First-principles data

Within RPBE//rev-vdW-DF2, CH2CHCH2* on Si-terminated NiSi2(111) precovered by CH3* at 5.2 nm⁻² (1.15 nm² cell) (remark: the same calculation in rev-vdW-DF2 missed its lab check on clean surfaces) is found to have a formation energy relative to CH4(g) and H2(g) of 3.77 eV and a change in adsorbate binding energy from the clean surface (positive = weakened, negative = strengthened) of 0.61 eV.

Within rev-vdW-DF2, BH2(ads) on N(CH3)2-precovered Mo(110) with a N(CH3)2 areal density of 2.7 × 10^14 cm⁻² (1.12 nm² cell) (remark: this method missed its lab check on clean surfaces) is found to have a formation energy relative to BH3(g) and H2(g) of -2.53 eV and a change in adsorbate binding energy from the clean surface (positive = weakened, negative = strengthened) of -0.07 eV.

Within RPBE//rev-vdW-DF2, Cu(CH3N(CH3)CH2C(CH3)O) adsorbed on Al/Cu-terminated η2-CuAl(001) (axes b < c < a) (remark: the same calculation in rev-vdW-DF2 missed its lab check) is found to have a formation energy w.r.t. Cu(s) + CH4(g) + H2O(g) + NH3(g) + H2(g) of 5.55 eV.

Al(CH3CH(CH2)CH3)3F adsorbed on Al-terminated D023-ZrAl3(110) was studied in r²SCAN+rVV10//rev-vdW-DF2 (remark: the same calculation in rev-vdW-DF2 missed its lab check), where its reaction energy to form it from solid aluminum and gaseous CH4, HF and H2 equals 5.11 eV.

Within DFT-HSE06, As substituting for Al near the interface of Al2O3 with the cation-terminated In0.5Ga0.5As(001) surface (3.2 Å into the amorphous Al2O3 from interface 1, the upper cation-terminated (001) face of In0.5Ga0.5As against Al2O3, at a site bonded to 4 O, Fermi level at the VBM of In0.5Ga0.5As, against grey As and fcc Al) (remark: one site in one model; a hybrid's energy for a metal is a doubtful reference; not checked against measurements) is found to have a defect formation energy E_f for q = +2 of 5.85 eV and a defect formation energy E_f for q = +1 of 6.86 eV.

A neutral missing Al atom in Ru2Al3 intermetallic [No. 139] was studied in optB86b-vdW on r²SCAN geometries (remark: not checked against measurements), where its formation energy referenced to bulk Al equals 2.98 eV.

Within RPBE//rev-vdW-DF2, atomic O adsorbed on Al/Co-terminated CoAl(110) precovered with 6.6 O per nm² (0.91 nm² cell) (remark: the same calculation in rev-vdW-DF2 missed its lab check on clean surfaces) is found to have a formation energy relative to H2O(g) and H2(g) of -0.53 eV and a change in adsorbate binding energy from the clean surface (positive = weakened, negative = strengthened) of -0.21 eV.

Within r²SCAN+rVV10//rev-vdW-DF2, iPr-amd adsorbed on Al/Cu-terminated θ-CuAl2(101) (iPr-amd: N,N'-diisopropylacetamidinate) (remark: the same calculation in rev-vdW-DF2 missed its lab check) is found to have a formation energy taking CH4(g), NH3(g) and H2(g) as reference states of 5.88 eV.

oxygen interstitial defect in a-In-Ga-O, In/Ga = 1/1 (at a site where it rests at charge 0 as a peroxide ion, with O bonded to Ga at 1.90 Å, In at 2.18 Å, In at 2.53 Å, and O bonded to In at 2.13 Å, In at 2.43 Å, Fermi level at the conduction band minimum, against ½O2) was studied in DD-PBE0 (remark: a learned potential made the glass; not checked against measurements, and a related check on crystals missed; a single hole may be bound too weakly; one site in one model; a lower form of another sort isn't counted), where its E^f (q = -1) equals 0.05 eV.

Within rev-vdW-DF2, CH3CH(CH3)NCHCH adsorbed on Ni/Si-terminated NiSi(010) (axes b < a < c) (remark: this method missed its lab check) is found to have a formation energy taking CH4(g), NH3(g) and H2(g) as reference states of 3.16 eV.

the F-for-O substitution in amorphous In-Zn oxide with 1 In to every 3 Zn (at an O site originally bonded to Zn at 1.95 Å, Zn at 1.99 Å, Zn at 2.04 Å, In at 2.08 Å, Fermi level at the conduction band minimum, against ½F2 and ½O2) was studied in DFT-r2SCAN (remark: a learned potential made the glass; not checked against measurements; one site in one model; may include the glass's own relaxation; includes a lasting rearrangement of the glass), where its E^f (q = +1) equals -1.69 eV.

Within DFT-HSE06, interstitial Si atom in the vicinity of the SiO2/Si3N4 interface (2.4 Å into the amorphous Si3N4 from interface 1, bonded to 2 N + 1 O + 1 Si at charge +2, bonded to 2 N + 1 Si at charge -2, Fermi level at the VBM of amorphous Si3N4, against Si) (remark: one site in one model; includes a wider rearrangement of the stack; not checked against measurements) is found to have a defect formation energy E_f for q = +1 of 0.21 eV.

NH2NH on the TMM-covered Ru(0001) surface (2.0 TMM nm⁻²) (1.02 nm² cell, tmm: trimethylenemethane) was studied in optB88-vdW//rev-vdW-DF2 (remark: the same calculation in rev-vdW-DF2 missed its lab check on clean surfaces), where its formation energy relative to NH3(g) and H2(g) equals 0.30 eV and its change in adsorbate binding energy from the clean surface (positive = weakened, negative = strengthened) equals 0.22 eV.

N on C's site near the interface of SiO2 on the polar faces of 4H-SiC (3.9 Å into the 4H-SiC from interface 1, the Si face, (0001), of 4H-SiC against SiO2, at a site bonded to 4 Si, Fermi level at the VBM of 4H-SiC, against N2 molecules and graphite) was studied in DFT-r2SCAN (remark: one site in one model; not checked against measurements), where its defect formation energy E_f for q = +1 equals -2.16 eV and its defect formation energy E_f for q = -1 equals 3.30 eV.

Within rev-vdW-DF2, NH2 on the Si/Ti-terminated (0001) surface of Ti5Si3 (remark: this method missed its lab check; the program warned about an electronic state) is found to have a formation energy relative to NH3(g) and H2(g) of -1.58 eV.

Within r²SCAN+rVV10//rev-vdW-DF2, SiH2CH3 adsorbed on Ru/Si-terminated CsCl-type RuSi(110) precovered with 14.4 Si per nm² (0.97 nm² cell) (remark: the same calculation in rev-vdW-DF2 missed its lab check on clean surfaces; the surface itself rearranges) is found to have a formation energy taking CH4(g), SiH4(g) and H2(g) as reference states of -0.12 eV and a change in adsorbate binding energy from the clean surface (positive = weakened, negative = strengthened) of 1.13 eV.

interstitial O near the interface of amorphous Al2O3 on amorphous SiO2 (0.3 Å into the amorphous SiO2 from interface 2, bonded to 1 Al + 1 O + 1 Si at charge 0, bonded to 3 Al at charge -2, Fermi level at the VBM of amorphous Al2O3, against O2 molecules) was studied in HISS (remark: one site in one model; not checked against measurements), where its defect formation energy E_f for q = 0 equals 1.32 eV.

surface-bound CH3C(O)CHC(CH2)O on aluminum-terminated NiAl(100) was studied in RPBE//rev-vdW-DF2 (remark: the same calculation in rev-vdW-DF2 missed its lab check), where its formation energy taking CH4(g), H2O(g) and H2(g) as reference states equals 3.78 eV.

SiH3SiH2SiH2* on Si-terminated Mo3Si(110) precovered by PF3* at 3.7 nm⁻² (1.35 nm² cell) was studied in RPBE//rev-vdW-DF2 (remark: the same calculation in rev-vdW-DF2 missed its lab check on clean surfaces), where its formation energy relative to SiH4(g) and H2(g) equals 0.48 eV.

Within DFT-r2SCAN, a germanium vacancy close to the interface between SiO2 and Si0.75Ge0.25(110) strained to the Si lattice constant (4.8 Å into the Si0.75Ge0.25 from interface 1, at a site bonded to 1 Ge + 3 Si, Fermi level at the VBM of Si0.75Ge0.25, against Ge) (remark: one site in one model; a nearby site is lower; a lower state of another sort isn't counted; not checked against measurements) is found to have a defect formation energy E_f for q = 0 of 3.35 eV.

V_O near an interface of HfO2/SiO2/Si(001) (2.8 Å into the amorphous HfO2 from interface 3, the second interface of SiO2 with HfO2, at a site bonded to 4 Hf, Fermi level at the VBM of Si, against O2 molecules) was studied in HISS (remark: one site in one model; a nearby site is lower; a lower state of another sort isn't counted; not checked against measurements), where its defect formation energy E_f for q = +1 equals 6.15 eV.

Cp adsorbed on Si-terminated TaSi2(10-12) precovered with 15.7 Si per nm² (1.53 nm² cell) was studied in RPBE//rev-vdW-DF2 (remark: the same calculation in rev-vdW-DF2 missed its lab check on clean surfaces; the layer has a lower arrangement that the search missed; the layer is metastable), where its formation energy relative to CH4(g) and H2(g) equals 6.24 eV and its change in adsorbate binding energy from the clean surface (positive = weakened, negative = strengthened) equals -0.40 eV.

Within DFT-HSE06, O_i near the Al2O3/4H-SiC(0001) interface (0.4 Å into the amorphous Al2O3 from interface 2, the C face, (000-1), of 4H-SiC against Al2O3, bonded to 1 C + 2 Si at charge +2, bonded to 1 Al + 1 C at charge -2, Fermi level at the VBM of 4H-SiC, against O2 molecules) (remark: one site in one model; not checked against measurements) is found to have a defect formation energy E_f for q = +1 of -1.65 eV and a defect formation energy E_f for q = 0 of -2.08 eV.

Within RPBE//rev-vdW-DF2, CH(ads) on CH3C-precovered Ir(111) with a CH3C areal density of 5.8 × 10^14 cm⁻² (1.03 nm² cell) (remark: the same calculation in rev-vdW-DF2 missed its lab check on clean surfaces) is found to have a formation energy relative to CH4(g) and H2(g) of 1.30 eV and a change in adsorbate binding energy from the clean surface (positive = weakened, negative = strengthened) of 0.48 eV.

V_Ga near the interface of HfO2 with the (110) face of GaAs (7.1 Å into the GaAs from interface 2, the lower (110) face of GaAs against HfO2, at a site bonded to 4 As, Fermi level at the VBM of GaAs, against α-Ga) was studied in DFT-r2SCAN (remark: one site in one model; not checked against measurements), where its defect formation energy E_f for q = -1 equals 3.77 eV, its defect formation energy E_f for q = -2 equals 3.93 eV and its defect formation energy E_f for q = -3 equals 4.43 eV.

Within optB88-vdW//rev-vdW-DF2, SiH3 adsorbed on Si-terminated tetragonal MoSi2(112) precovered with 5.6 I per nm² (1.24 nm² cell) (remark: the same calculation in rev-vdW-DF2 missed its lab check on clean surfaces; the surface itself rearranges; the search may have missed a lower arrangement of the layer) is found to have a formation energy relative to SiH4(g) and H2(g) of -0.03 eV and a change in adsorbate binding energy from the clean surface (positive = weakened, negative = strengthened) of 0.77 eV.

Within r²SCAN+rVV10//rev-vdW-DF2, Al(CH3)2 on Al-terminated RuAl(100) with 16.7 O atoms per nm² preadsorbed (1.07 nm² cell) (remark: the same calculation in rev-vdW-DF2 missed its lab check on clean surfaces; the surface itself rearranges; the layer rearranges into a lower form than its reference; an adsorbed state may be short-lived) is found to have an energy of formation from Al(s), CH4(g) and H2(g) of -1.90 eV.

Within DFT-r2SCAN, an O vacancy near the interface of amorphous Al2O3 on ZnO(11-20) (0.8 Å into the amorphous Al2O3 from interface 2, at a site bonded to 2 Al + 1 Zn, Fermi level at the VBM of ZnO, against O2 molecules) (remark: one site in one model; includes a wider rearrangement of the stack; not converged with the cell's size; a lower structure may be missing; not checked against measurements) is found to have a defect formation energy E_f for q = +2 of 2.01 eV.

Within HISS, interstitial hydrogen close to the interface between pseudomorphic Al0.25Ga0.75As and GaAs(001) (2.8 Å into the Al0.25Ga0.75As from interface 1, bonded to 1 As + 1 Ga at charge +1, bonded to 1 Al at charge -1, Fermi level at the VBM of GaAs, against H2 molecules) (remark: one site in one model; not checked against measurements) is found to have a defect formation energy E_f for q = 0 of 2.06 eV and a defect formation energy E_f for q = -1 of 2.41 eV.

atomic oxygen adsorbed on rhodium (211) with oxygen preadsorbed at 7.9 atoms/nm² (1.78 nm² cell) was studied in RPBE//rev-vdW-DF2 (remark: the same calculation in rev-vdW-DF2 missed its lab check on clean surfaces; the layer rearranges into a higher form than its reference, and a lower one may exist), where its formation energy relative to H2O(g) and H2(g) equals 1.42 eV.

AlH(CH3) on Al/Sc-terminated Al3Sc(111) in the presence of preadsorbed CH3 (8.6 × 10¹⁴ cm⁻²) (1.16 nm² cell) was studied in RPBE//rev-vdW-DF2 (remark: the same calculation in rev-vdW-DF2 missed its lab check on clean surfaces; the layer rearranges into a higher form than its reference, and a lower one may exist), where its formation energy relative to Al(s) and CH4(g) equals 1.93 eV.

Within optB88-vdW//rev-vdW-DF2, atomic Rh adsorbed on RhSi(011) (MnP-type, indexed with b < a < c, Si termination) pre-dosed to 7.6 Cl per nm² (1.58 nm² cell) (remark: the same calculation in rev-vdW-DF2 missed its lab check on clean surfaces; the surface itself rearranges) is found to have a formation energy with solid elemental Rh as reference of 0.15 eV and a change in adsorbate binding energy from the clean surface (positive = weakened, negative = strengthened) of -0.50 eV.